hexafluoroacetylacetone (enol) adsorbed on bare cubic TaN(100), distorted, coverage 0.65 per nm², intact by r2SCAN+rVV10 (remark: the thin slab distorts; the surface is metastable, as it has a lower form) => shortest C_ads–Ta_surf bond distance 2.34 Å, shortest O_ads–Ta_surf bond distance 2.10 Å, maximum change in C–O bond length upon adsorption 0.185 Å, largest Δd(C-C) on adsorption 0.118 Å, maximum change in O–H bond length upon adsorption -0.034 Å